With GAM, we obtain for KRuBi2O6 in R3, rhombohedral ((0001)-plane biaxial strain: -3.6%) (remark: doubtful) a V/N of 16.7 Å^3/atom. Calculations on Sc4PtAu2Ga in R-3m, rhombohedral with HSE12s yield a V/N of 19.0 Å^3/atom. With DFT (PBEsol), we obtain for Fr3KBr4 in Cmmm, orthorhombic (uniaxial [010] strain of +1.5%) a V/N of 46.5 Å^3/atom. With DFT (PBEsol), we obtain for La4Co3Zn in Pmm2, orthorhombic a V/N of 22.2 Å^3/atom.